Within WC+U, hexagonal Gd$_2$O$_3$ ((0001)-plane biaxial strain: -1%) is found to have a magnetization M of 2.8 Bohr magnetons per atom. Within DFT-LDA, β-MnO$_2$ ([110] axis strained uniaxially by +2.25%) is found to have a magnetization M of 0.0 Bohr magnetons per atom.